DFT (r2SCAN) predicts that Ge-doped GaSb (F-43m, 2.7×10²⁰ cm⁻³, 1.56% of Sb sites substituted) (periodic neutral dopants, pristine r2SCAN+rVV10 cell) (remark: the same calculation in HSE06 missed its lab check) has a spin-orbit correction to the optical mass of the rigid-band host at equal hole concentration of 24 %.
DFT (r2SCAN) gives GaSb:Mg (F-43m, [Mg] = 1.1×10²¹ cm⁻³, 6.25% of the Ga sublattice) (periodic neutral dopants, pristine r2SCAN+rVV10 cell) (remark: the same calculation in HSE06 missed its lab check) a spin-orbit correction to the optical mass of the rigid-band host at equal hole concentration of 29 %.
DFT (r2SCAN) gives Te-doped InN (P63mc, 6.25% of N sites substituted, 2.0×10²¹ cm⁻³) (periodically repeated neutral dopants, lattice constants fixed at the undoped r2SCAN values) (remark: the same calculation in HSE06 missed its lab check) a spin–orbit coupling (SOC) correction to the optical mass for rigid-band filling of the pure host to the same electron density of 0.0 %.
DFT (r2SCAN) gives Ge-doped GaSb (F-43m, 5.5×10²⁰ cm⁻³, 3.12% of Sb sites substituted) (periodic neutral dopants, pristine r2SCAN+rVV10 cell) (remark: the same calculation in HSE06 missed its lab check) a spin-orbit correction to the optical mass of the rigid-band host at equal hole concentration of 27 %.
DFT (r2SCAN) predicts that the P-4m2 phase of GaAlAs2 with sulfur substituted for 3.12% of its arsenic atoms (6.8×10²⁰ dopants per cm³) (atomically ordered alloy, neutral dopants on a regular lattice, r2SCAN cell of the dopant-free crystal) (remark: the same calculation in HSE06 missed its lab check) has a spin–orbit coupling (SOC) correction to the optical mass for rigid-band filling of the pure host to the same electron density of 0.0 %.
DFT (r2SCAN) predicts that β-Ga2O3 (C2/m) with Ti on 1.67% of the Ga sites (6.3×10²⁰ cm⁻³) (periodic array of neutral dopants, site beside 6 O, at the undoped r2SCAN lattice) (remark: the same calculation in HSE06 missed its lab check; dopant states pin the Fermi level, so the carrier count is an estimate) has a spin–orbit coupling (SOC) correction to the optical mass for rigid-band filling of the pure host to the same electron density of 0.0 %.
DFT (r2SCAN) predicts that Na-doped ZnSe (F-43m, 3.4×10²⁰ cm⁻³, 1.56% of Zn sites substituted) (periodically repeated neutral dopants, lattice constants fixed at the undoped r2SCAN values) (remark: the same calculation in HSE06 missed its lab check) has a spin-orbit correction to the optical mass of the rigid-band host at equal hole concentration of 15 %.
r2SCAN on r2SCAN+rVV10 geometries predicts that antimony-doped 2H-MoSe2 (P63/mmc) at a doping level of 3.2×10²⁰ atoms/cm³ (1% Se-site substitution) (layered bulk crystal, periodically repeated neutral dopants, lattice parameters fixed at the undoped r2SCAN+rVV10 values) (remark: the same calculation in HSE06 missed its lab check) has a spin-orbit correction to the optical mass of the rigid-band host at equal hole concentration of -1 %.
DFT (r2SCAN) gives BN in the cubic F-43m structure with 1.56% of the N atoms replaced by S (1.3×10²¹ cm⁻³) (periodically repeated neutral dopants, lattice constants fixed at the undoped r2SCAN values) (remark: the same calculation in HSE06 missed its lab check) a spin–orbit coupling (SOC) correction to the optical mass for rigid-band filling of the pure host to the same electron density of 0.0 %.